| formula | space group | theory | remark | formation energy [eV per atom] | lab value |
|---|---|---|---|---|---|
| TiHfAlKO6 | F-43m | LDA | - | -2.64 | - |
| Hf2Ti3Mo2N7 | R3m | PBEsol | - | -1.42 | - |
| Cu3Ag5 | I4mm | LDA | doubtful: it includes the strain energy of another functional's geometry | 0.09 | - |
| Fe2Mn3Pt2Ni | Amm2 | PET-OMat-S (machine-learned potential) | doubtful: it relaxed to a cell whose proportions differ from the given one's by over 8% | -0.09 | - |
| SnSc5ZrAl | Amm2 | HSE06 | - | -0.37 | - |
| Ag3SCl2 | Immm | SevenNet-l3i5 (machine-learned potential) | doubtful: it relaxed to a cell whose proportions differ from the given one's by over 8% | -0.25 | - |
| ordered CsCaP0.5As0.5 | P4mm | HSE06 | - | -0.91 | - |
| CrS | P6_3/mmc | r2SCAN+rVV10 | not the ground state | -0.89 | CrS (phase not stated): formation enthalpy -155.7 kJ/mol (298 K) |